Calculated properties

We ran RPBE on r2SCAN+rVV10 geometries on one K atom on free-standing monolayer 1T-HfSe2 with one Se vacancy in the upper face (remark: the same calculation in r2SCAN+rVV10 missed its lab check; may not be converged) and found that its energy at the penetration transition state, referenced to the free atom is 2.68 eV and its energy at the through-sheet saddle point with respect to an adatom on the defect-free sheet is 4.87 eV.
We ran RPBE-D3(0) on r2SCAN+rVV10 geometries on an isolated F atom on suspended pristine monolayer h-BN (remark: r2SCAN+rVV10 missed the one such barrier measured; bonds of the sheet break open; partly strain, at r2SCAN+rVV10's lattice constant) and found that its ETS for permeation (relative to the free atom) is 3.58 eV and its energy relative to ½ F2 (at the transition state for passing through) is 4.55 eV.